| Compound | Space group | System | Method | Calculated electronic band gap [eV] |
|---|---|---|---|---|
| trigonal Ga₄Al₄TeSe₇ | P3m1, trigonal | -0.75% biaxial strain in the (0001) plane | HSE06+D3(BJ) | 1.25 |
| trigonal Fe₂Ni | P-3m1, trigonal | - | HSE12 | 0.00 |